DFT results

* otherwise hydrogen-covered (000-1) face of 4H-SiC with bilayer steps, reaction SiH2Cl* + H* → SiH2* + HCl(g) (elimination from an adsorbed fragment; the group's Cl leaves with the other site's H, and its Si atom bonds to that site) at an atom of a step's edge and a top atom bonded to it (Si-SiH2Cl and C-H), 2.62 nm² supercell: rev-vdW-DF2//r2SCAN+rVV10 (remark: not checked against measurements) E_a 2.75 eV, ΔE‡_rev (adsorbed products) 0.15 eV, overall activation energy, largest rise from any state to a later one, with desorption included 2.90 eV
* silanol-terminated SiO2 (α-cristobalite, (101) face) with 4.9 single ≡Si–OH sites per nm², O atom (in C2H6ClO3Si; bonded to O and C; accepting an H bond from O) of the adsorbed product of the step O-SiMe2Cl* + O3 → O-SiMeCl(OOOMe)* (earlier: SiMe2Cl2 binds at O-H and loses Cl as HCl), adsorbed at an areal density of 0.61/nm²: r2SCAN on r2SCAN+rVV10 geometries (remark: the product may have lower forms) Q_Bader of O (ground state) -0.57 e
* OH-terminated amorphous InGaZnO4 (6.9 OH nm⁻²), band of the Ga-O stretch of OH bonded to Ga (the higher in wavenumber of 2 such; one mode per cell) at the reacting site after the step O-ZrCl3* + H2O → O-ZrCl2(OH)* + HCl (earlier: ZrCl4 binds at O-H and loses Cl as HCl), 1.2 nm² surface cell: r2SCAN+rVV10 (remark: not checked against measurements; one small patch, and a learned potential made the glass; other bonds also changed, which the equation doesn't show; the product may have lower forms) surface-normal component of the infrared intensity per cell 0.3 km/mol
* BH3* dissociation to BH2* + H* on N(CH3)2/Mo(110) with 4.5 N(CH3)2 species/nm², supercell area of 1.12 nm²: rev-vdW-DF2 (remark: this method missed its lab check on clean surfaces' barriers; the layer rearranges into a higher form than its reference, and a lower one may exist) forward barrier E_a,fwd, referenced to the adsorbed reactant 0.19 eV, E_TS − E(separately adsorbed products) 0.43 eV, change in transition-state energy from the clean surface, with both energies relative to the gas 0.43 eV
* SiO2/Si(001) interface, O atom (bonded to 2 Si at 1.59 to 1.63 Å with an angle of 143°; 3.9 Å from the defect's centre; 0.2 Å into the Si from the interface) at C on Si's site with added H (charge -1; 3.8 Å into the Si from the interface) in a stack: PBEsol ΔSCF on HSE06 geometries (remark: atoms' shifts narrowly missed their lab check; one small model of the interface) O 1s CLS vs. the same atom with the defect absent -0.57 eV, contribution of initial-state effects to the oxygen 1s XPS shift compared with the same atom without the defect -0.61 eV, final-state relaxation contribution to the O 1s BE shift vs. the same atom with no defect 0.04 eV
* amorphous indium-gallium oxide (2:1 In:Ga), Ga atom (bonded to 5 O; 3.07 Å from the defect) at an O vacancy (charge 0; the missing O was bonded to 2 In and 1 Ga; nearest metals Ga at 1.6 Å, In at 1.9 Å, In at 2.6 Å, Ga at 3.1 Å and In at 3.6 Å): r2SCAN meta-GGA (remark: such values missed their lab check; a learned potential made the glass) quadrupole interaction constant C_Q of the ⁷¹Ga nucleus -11.7 MHz, asymmetry parameter η of the electric field gradient tensor 0.78
* SiGe (F-43m) at 6.25% Cd occupancy of the Si site (1.5×10²¹ Cd atoms per cm³), ordered alloy, neutral dopants in a periodic supercell, undoped r2SCAN lattice parameters, without SOC: r2SCAN meta-GGA (remark: not checked against measurements) rigid-band E_V − E_F of the undoped host at the same hole density 0.673 eV, N(E_F) of the undoped host with rigid bands at the same hole concentration 7.8e+21 per eV per cm³
* Ru(0001), with a quarter layer of O in hcp hollows (2×2), C atom (in a molecule with no bond to the surface; bonded to 2 H, O and C) of intact adsorbed SiMe3(OEt), coverage 0.99 per nm²: PBEsol ΔSCF on r2SCAN+rVV10 geometries (remark: not checked against measurements) core-level C 1s binding-energy shift (relative to C bonded to 2 H, O and C in gaseous SiMe3(OEt), after adding the adsorbate-free surface's work function) -0.52 eV
* the aqueous cleavage of the Si-O bond of Si(CH2CH2CF3)(OH)2-OSiH3 (a cluster model of a low-k film or a silane's monolayer) by HF2⁻, 3 further explicit waters, etchant at 1 mol/L, associative path: LC-ωPBE-D3(BJ)/SMD//B3LYP-D4 (remark: this method missed its lab check) overall free-energy barrier ΔG‡ (25 °C, largest climb from the reactants or any earlier minimum) 61.4 kJ mol⁻¹, log10 k (Eyring, per bond, k in s⁻¹, 25 °C, 1 M etchant) 2.0
* aqueous-phase HF2⁻ attack cleaving the Ta–N linkage of the TaO(OH)2-NHTaO(OH)2 cluster representing an oxidized tantalum nitride surface, 3 additional explicit waters, etchant concentration 1 mol/L, via initial coordination of the entering group to the metal: B3LYP-D4/C-PCM (remark: this method missed its lab check; the metal has fewer neighbors than in many solids, so may react far more easily than its film; the metal may hold too few waters; ωB97M-V's barriers on metals are below measured ones; forms with a further bridge, which can be much lower, were left out) free-energy increase ΔG at 25 °C between the two states identified by ωB97M-V as setting the barrier 41.3 kJ mol⁻¹
* Hf0.5Zr0.5O2/SiO2 on Si(001), Hf atom (bonded to 5 O at 1.96 to 2.25 Å; 2.1 Å from the defect's centre; 0.8 Å into the amorphous SiO2 from the SiO2/Hf0.5Zr0.5O2 interface nearest the channel's lower face) at an O vacancy (charge +1; spin moment 1 μB; 0.1 Å into the amorphous SiO2 from the SiO2/Hf0.5Zr0.5O2 interface nearest the channel's lower face) in a stack: HSE06 hybrid DFT (remark: one small model of the interface) Hf IAO charge (ground state) 1.41 e
* CoCl2(ad) → CoCl(ad) + Cl(ad) on Al/Co-terminated CoAl(110) precovered with 14.3 × 10¹⁴ Al atoms/cm², supercell area of 0.91 nm²: RPBE//rev-vdW-DF2 transition-state energy referenced to the vapor-phase reactant -3.39 eV
* am-Ga2O3, O atom (bonded to 3 Ga; 2.93 Å from the defect) at an O vacancy holding one H (charge +1; as H on metal; the missing O was bonded to 3 Ga; nearest metals Ga at 1.9 Å, Ga at 1.9 Å, Ga at 2.2 Å, Ga at 3.2 Å and Ga at 3.4 Å): r2SCAN meta-GGA (remark: not checked against measurements; a learned potential made the glass; without the cell's charged background, about 0.2 eV higher per unit of positive charge; with the core hole its sign may differ) O 1s binding energy shift in the initial-state approximation, relative to the O mean in the pristine film 0.59 eV, initial-state chemical shift of the O 1s XPS binding energy from the same atom's defect-free value 0.12 eV
* alpha-Al2O3, La–H complex (La_Al–H_i), charge 0, spin 1/2, about C1 symmetry, nucleus: La with 9 O at 2.14 to 2.89 Å and 1 H at 2.82 Å, part of the defect, 2.82 Å from the atom with the most spin: DD-PBE0 on HSE06 geometries (remark: this charge is never the stable one; the isotropic part lacks core polarization) ¹³⁹La isotropic hyperfine coupling constant -11.6 MHz, anisotropic HF constant b of ¹³⁹La (defined by A∥ = a + 2b) -0.89 MHz
* cubic Y2O3 (Ia-3), Ca on Y's site next to Zr on Y's site, charge -1, spin 1/2, on the Y site with 6 O at a mean 2.28 Å and the Y site with 6 O at a mean 2.28 Å, about C1 symmetry, nucleus: Zr with 6 O at 2.14 to 2.29 Å, part of the defect and with the most spin: HSE06 hybrid DFT N↑ − N↓ in the atom's Voronoi cell 0.232 electrons, local s-channel spin population (PAW-sphere projection) 0.018 electrons, integrated p spin density inside the atomic PAW sphere 0.004 electrons, d-projected spin magnetization within the atom's PAW sphere 0.111 electrons, f-projected spin magnetization within the atom's PAW sphere 0.001 electrons
* N3Nb4 (No. 139), Sn diffusion via vacancies, substitutional on the Nb site, paired with a Nb vacancy, chemical potentials limited by the elemental phases or spontaneous vacancy formation, competing compounds neglected: r2SCAN meta-GGA (remark: this method missed its lab check; diffusion in real samples may be far faster) diffusion activation energy at the equilibrium vacancy concentration under Nb-rich conditions 4.67 eV, diffusion activation energy at the equilibrium vacancy concentration under N-rich conditions 3.04 eV